Calculated properties

Q: What does HISS give for Si dangling bond (Ge, O, Si back bonds) near the interface in HfO2/SiO2/Si0.5Ge0.5(001) strained to match Si (0.4 Å into the Si0.5Ge0.5 from interface 4, the lower (001) face of Si0.5Ge0.5 against SiO2, total charge 0, reaction: Si-H + H2O → Si-OH + H2) (remark: one path at one site in one model; the products have a lower arrangement; not checked against measurements)?
A: The energy of the reaction end point, taking the isolated charge-neutral passivated site plus H2O(g) as zero is -0.27 eV.

Task: estimate the r²SCAN+rVV10 result for a dangling bond of Ge3≡Ge• type near the Ge(001)/GeO2 interface (1.5 Å into the Ge from interface 2, total charge 0, reaction: Ge-H + H2O → Ge-OH + H2) (remark: one path at one site in one model; the products have a lower arrangement; not checked against measurements).
Answer: energy of the reaction end point, taking the isolated charge-neutral passivated site plus H2O(g) as zero -0.07 eV